Calculated properties

We ran DFT-r2SCAN on a carbon–aluminum defect pair (C_i–Al_Si) in 4H-SiC (P6_3mc) (4H, q = -1, Si site (4 × C at 1.88–1.89 Å) + C site (4 × Si at 1.88–1.90 Å)) and found that its Bader effective charge of an individual Si atom at a distance of 3.7 Å from the defect center is 2.74 e, its Bader effective charge of an individual C atom at a distance of 3.7 Å from the defect center is -2.74 e, its Bader effective charge of an individual C atom at a distance of 3.9 Å from the defect center is -2.72 e and its Bader effective charge of an individual Si atom at a distance of 3.9 Å from the defect center is 2.74 e.

We ran r2SCAN+rVV10 on polar orthorhombic (Pca21) HfO2 with Y on 6.25% of the cation sites and Mo on 3.12% of the cation sites (stress-free, one quasi-random Hf29Y2MoO64 cell, uniform polarization reversal through the tetragonal structure) (remark: this method missed its lab check; real films switch at far lower fields) and found that its intrinsic coercive field for forward switching, from the steepest slope of the energy path is 15.3 MV/cm and its Ec,int from the path's maximum slope, backward direction is 13.8 MV/cm.

When isomerization of the cyclic adsorbate cyclo[CH(O)CHCHCHCHCH]* to ring-opened CHCHCHCHCHCHO* on Rh(100) is calculated with r2SCAN+rVV10//rev-vdW-DF2 (remark: not checked against measurements), the ΔE_rxn (species adsorbed separately) is -0.35 eV.

When H3PO4-assisted hydrolysis of the Si–O bond in the SiO2 cluster model Si(OSiH3)(OH)2-OH in aqueous solution (3 additional explicit water molecules, 1 M etchant, associative pathway, not the lowest path found) is calculated with LC-ωPBE-D3(BJ)/SMD//B3LYP-D4 (remark: this method missed its lab check; the vibrations don't confirm a saddle), the Gibbs free energy barrier at 25 °C (largest rise from the reactants or any preceding minimum) is 77.0 kJ mol⁻¹.

We ran RPBE//r2SCAN+rVV10 on the reaction O-AlMe(OiPr)* + H2O → O-AlMe(OH)* + iPrOH (co-reactant's ligand exchange; following O-H* + AlMe2(OiPr) → O-AlMe(OiPr)* + CH4; the grafted Al is bonded to one O and one OH of the surface) on (101) surface of α-cristobalite SiO2 with 4.9 Q³ silanols per nm² (cell area 1.63 nm²) (remark: r2SCAN+rVV10 missed its lab check on barriers) and found that its reaction barrier with respect to the adsorbed initial state is 0.33 eV, its energy of the activated complex with the isolated reactants taken as zero is -0.36 eV, its reverse activation barrier Ea,r with respect to the adsorbed products is 0.14 eV and its overall kinetic barrier (largest E_later − E_earlier over all pairs of states, counting desorption) is 0.82 eV.

We ran r2SCAN + harmonic transition-state theory on a N3≡Ga• dangling bond near the SiO2/GaN(1-100) interface (0.7 Å into the GaN from interface 2, total charge +1, reaction: Ga-H + H on an anion → bare Ga + H2) (remark: one path at one site in one model; only H's modes are counted; no tunnelling; not checked against measurements) and found that its hydrogen/deuterium rate ratio of the back reaction at 125 °C is 2.1 and its hydrogen/deuterium rate ratio of the back reaction at 400 °C is 2.0.

We ran TASK on an O vacancy with 2 N in place of 2 O beside it near the interface of Al2O3 on Si(001) (interface 1 (upper Si(001) against Al2O3) + 0.2 Å into a-Al2O3) (remark: one site in one model; one charge is only metastable; includes a wider rearrangement of the stack; its rebonding leaves an atom further out short of a bond; the same calculation in HSE06 missed its lab check) and found that its Fermi energy relative to the Si VBM at which charge states -1 and -2 are equally stable is -0.23 eV.

We ran RPBE on bcc Mo Σ5 (210)[001] symmetrical tilt grain boundary with Sc impurity (1 solute atom per 0.89 nm²) (remark: only its sign in r2SCAN was checked against measurements) and found that its Rice-Wang embrittlement energy per solute atom, signed negative for embrittlers and positive for cohesion enhancers, solute not redistributed after cleavage is -0.54 eV.

We ran r2SCAN+rVV10 on the reaction Sb(CH3)3(g) → Sb(CH3)2* + CH3* (dissociative adsorption) at the two atoms of one dimer (bare Si and bare Si) on otherwise H-passivated Si(001)-(2 × 1) surface (cell area 2.36 nm²) and found that its new Sb-Si bond length in the product is 2.60 Å and its new C-Si bond length in the product is 1.89 Å.

When an O atom (bonded to 3 Ga and 1 Zn; 3.25 Å from the defect) at an O vacancy holding two H (charge +2; as one H on metal and a hydroxyl; the missing O was bonded to 3 Ga; nearest metals Ga at 1.9 Å, Ga at 2.0 Å, Ga at 2.1 Å, Zn at 3.0 Å and Ga at 3.1 Å) in amorphous ternary oxide containing gallium and zinc in a mole ratio of 5 to 1 is calculated with LAK on r2SCAN geometries (remark: such values missed their lab check; a learned potential made the glass), the ¹⁷O quadrupole coupling C_Q (eQV_zz/h) is 2.72 MHz.

When CCHCHCHC* dissociation into CHCHCHC* and C* on Mo/Si-terminated t-MoSi2(110) is calculated with r2SCAN+rVV10//rev-vdW-DF2 (remark: the same calculation in rev-vdW-DF2 missed its lab check), the forward barrier Ea,fwd, referenced to the adsorbed reactant is 1.18 eV.

We ran DFT-r2SCAN on a vacancy of N next to interstitial H in wurtzite AlN (P63mc) (charge -2, Cs symmetry, local vibrational mode: the highest of 3) and found that its H→D isotope shift of the defect's harmonic vibrational frequency is -607.2 cm⁻¹ and its harmonic H/D frequency ratio with the defect's H replaced by D is 1.402.

When the metathesis reaction RuF5 + TiCl4 → RuClF4 + TiCl3F in the gas phase is calculated with collision theory for hard spheres 5 Å across (remark: not checked against measurements; no saddle was found, and the real rate may be far lower; one step's saddle wasn't found in DFT), the log10 of the upper-bound bimolecular rate constant in cm³/(molecule·s) at 100 °C (high-pressure limit) is -9.6, the log10 of the upper-bound bimolecular rate constant in cm³/(molecule·s) at 200 °C (high-pressure limit) is -9.6, the log10 of the upper-bound bimolecular rate constant in cm³/(molecule·s) at 300 °C (high-pressure limit) is -9.6 and the log10 of the upper-bound bimolecular rate constant in cm³/(molecule·s) at 400 °C (high-pressure limit) is -9.5.

When the Ga impurity on the (111) surface of Cu (Fm-3m) (referenced to gallium replacing a surface-layer copper atom in the middle of the terrace, one solute per 7.6 Å of step, on unreconstructed vicinal (332) with terraces of width 11.7 Å and close-packed B steps exposing triangular microfacets) is calculated with r2SCAN+rVV10 on rescaled PBEsol geometries (remark: not checked against measurements; sensitive to the k-mesh), the site energy of the solute embedded in the step edge in place of one copper atom is -0.07 eV, the substitutional site energy at a surface-layer Cu position at the step bottom is 0.32 eV, the relative energy of the step-bound adatom configuration (additional Cu atom taken at the bulk energy per atom) is 0.29 eV and the energy of the terrace adatom site, with the extra Cu atom at its bulk chemical potential is 0.90 eV.

When Ge–O scission by HF2⁻(aq) in the Ge(OH)F2-OSiH3 cluster representing the oxide of SiGe (3 extra explicit H2O, [etchant] = 1 M, associative pathway) is calculated with ωB97M-V/SMD//B3LYP-D4 (remark: this method missed its lab check), the complexation free energy at 25 °C (reactant complex minus separated reactants) is 21.0 kJ mol⁻¹, the free energy of intermediate 1 (adduct) at 25 °C with respect to the separated reactants is -33.5 kJ mol⁻¹, the Gibbs energy change from the separated reactants to transition state 2 (formation of the Ge–F bond accompanied by hydrogen transfer) at 25 °C is -16.2 kJ mol⁻¹, the ΔG(separated reactants → adduct Int2) at 25 °C is -40.8 kJ mol⁻¹, the Int3 adduct free energy vs. free reactants (25 °C) is -50.6 kJ mol⁻¹ and the G(TS4) − G(separated reactants) for Ge-O cleavage at 25 °C is -21.0 kJ mol⁻¹.

When an yttrium–lanthanum defect pair (YHf–LaHf) in hafnon (HfSiO4) (charge-state-specific ground-state geometry) is calculated with DD-r2SCAN (remark: not checked against measurements), the ΔV_rel (q = -1, EF = EV) is 26.5 Å³ and the relaxation volume of the defect with charge -1, electron chemical potential at the CBM is 22.6 Å³.

When substitutional Ir at a top-layer Al site of the Al-terminated γ-TiAl(110) surface (indices in the basis of the four-atom cell's lattice vectors) is calculated with r2SCAN+rVV10 on rescaled rev-vdW-DF2 geometries (remark: the same calculation in rev-vdW-DF2 missed its lab check on pure metals; the slab may have a lower magnetic state), the energy to replace one aluminum atom with iridium using the elemental solids as reservoirs is -0.55 eV and the segregation energy relative to the equivalent site 5.5 Å below the surface (negative if this site is favored) is 0.47 eV.

When an O atom (bonded to 3 Ga at 1.85 to 1.95 Å) in amorphous ternary oxide containing indium and gallium in a mole ratio of 1 to 1 (pristine structure from quench run 7) is calculated with HSE06 on r2SCAN geometries (remark: such values missed their lab check; a learned potential made the glass), the ¹⁷O quadrupole coupling C_Q (eQV_zz/h) is 7.34 MHz.

When thermal ALD of Ni2Al3 on Al-terminated Ni2Al3(10-11) from Ni(CH2CHCH2)Cp, then AlH3(N(CH3)3) (doses: 10 Pa for 2 s then 100 Pa for 10 s, with 5 s purges) is calculated with a mean-field microkinetic model on RPBE//rev-vdW-DF2 (worse than guessing on published processes) (remark: this model missed its lab check; growth from the precursor alone may be false; the model has no sink for the precursor's carbon, so any that stays limits growth; some by-products' volatility is assumed; the cycles deposit an excess of the co-reactant's metal; the co-reactant alone keeps depositing its own metal), the net number of Al atoms deposited per unit area per cycle at 100 °C is 15000 atoms/nm², the net number of Ni atoms deposited per unit area per cycle at 100 °C is 0.00 atoms/nm², the net number of Al atoms deposited per unit area per cycle at 200 °C is 1.1e+06 atoms/nm², the net number of Ni atoms deposited per unit area per cycle at 200 °C is 0.00 atoms/nm², the net number of Al atoms deposited per unit area per cycle at 300 °C is 9.2e+06 atoms/nm² and the net number of Ni atoms deposited per unit area per cycle at 300 °C is 0.0094 atoms/nm².

When a Ga atom (bonded to 4 O; 3.45 Å from the defect) at interstitial H (charge +1; as a hydroxyl; nearest metals Ga at 2.4 Å, Ga at 2.4 Å, Ga at 2.8 Å, Zn at 3.0 Å and Ga at 3.1 Å) in amorphous 1:4:1 indium-gallium-zinc oxide is calculated with DFT-r2SCAN (remark: such values missed their lab check; a learned potential made the glass), the ⁷¹Ga quadrupole coupling C_Q (eQV_zz/h) is 18.6 MHz and the electric field gradient asymmetry parameter is 0.64.

We ran HSE06 + transition-state theory with a kT/h prefactor on a •Ge≡Si3 dangling-bond center close to the SiO2/relaxed Si0.75Ge0.25(001) interface (0.5 Å into the Si0.75Ge0.25 from interface 2, total charge 0, reaction: Ge-H → bare Ge + H in a nearby bond) (remark: one path at one site in one model; more than one step, with one saddle converged; this method missed its lab check) and found that its order of magnitude, log10(k/s⁻¹), of the forward rate with zero-point vibrational energy correction at 125 °C is -15.7 and its order of magnitude, log10(k/s⁻¹), of the forward rate with zero-point vibrational energy correction at 400 °C is -3.8.

We ran DFT-r2SCAN on V_Si near the interface of HfO2 over SiO2 on Si0.75Ge0.25(001) biaxially strained to Si (3.1 Å into the Si0.75Ge0.25 from interface 4, the lower (001) face of Si0.75Ge0.25 against SiO2, at a site bonded to 2 Ge + 2 Si, Fermi level at the VBM of Si0.75Ge0.25, against Si) (remark: one site in one model; not converged with the cell's size; not checked against measurements) and found that its ΔEf, charge state -1 is 3.57 eV and its ΔEf, charge state -2 is 4.04 eV.

When a freestanding (111)-oriented ZrO2 thin film 6 cation layers thick, cut from the ferroelectric orthorhombic Pca2_1 phase (silicon substituted for zirconium in the surface cation layer on the positive polar side, 1 per 92 Å² (1×2) cell, each cell with 2 OH⁻ added on the positive side and 2 H⁺ on the negative, polar axis along c) is calculated with r2SCAN+rVV10 (remark: this method missed its lab check; includes a lasting rearrangement of the host), the segregation energy E_seg with respect to the middle of the film (negative values favor segregation) is -1.649 eV per Si.

When the reaction O-ZnMe* + H2O → O-Zn(OH)* + CH4 (co-reactant's ligand exchange; following O-H* + ZnMe2 → O-ZnMe* + CH4; the grafted Zn is bonded to one O and one OH of the surface) on hydroxylated (111) surface of bixbyite-type In2O3, bearing 3.4 bridging OH groups per square nanometre (1.78 nm² supercell) is calculated with r2SCAN+rVV10, the ΔE_ZPE of the intrinsic activation barrier (adsorbed state → TS) is -0.14 eV, the zero-point energy correction to the transition-state energy relative to the separated reactants is -0.02 eV, the zero-point vibrational contribution to ΔE_ads in the pre-reaction state is 0.12 eV and the zero-point energy correction to the reaction energy from the separated reactants to the separated products is 0.07 eV.